PtAg3 in Pm-3m, No. 221 was studied in r²SCAN, where its electronic DOS in a window of about ±0.2 eV centered on the Fermi energy equals 0.287 states/eV per atom, its average v_F equals 9.810 10⁵ m/s, its arithmetic mean of the Voigt and Reuss shear moduli equals 36.71 GPa, its VRH-averaged elastic modulus E equals 101.1 GPa, its elastic modulus C11 equals 163.5 GPa and its elastic modulus C12 equals 123.0 GPa.

ZrNi2 in Fd-3m, No. 227 was studied in GGA-PBEsol, where its electronic DOS in a window of about ±0.2 eV centered on the Fermi energy equals 1.015 states/eV per atom.

Heusler MnRu2Si in Fm-3m, No. 225 was studied in SCAN (remark: not the ground state), where its electronic DOS in a window of about ±0.2 eV centered on the Fermi energy equals 0.529 states/eV per atom, its average v_F equals 3.366 10⁵ m/s, its spin polarisation of the electronic states near the Fermi level equals 93.74 % and its maximum atom-resolved spin moment equals 3.143 μB.

Mn6InSb in P-6m2, No. 187 (ferromagnetic) was studied in LDA, where its electronic DOS in a window of about ±0.2 eV centered on the Fermi energy equals 1.271 states/eV per atom, its spin polarisation of the electronic states near the Fermi level equals 33.62 % and its maximum atom-resolved spin moment equals 1.524 μB.